Simulation summary

CuAcTeO6 [No. 149] by HSE -> theoretical band gap Eg 2.86 eV
K2Fr3H5 [No. 12] by HSE -> theoretical band gap Eg 3.07 eV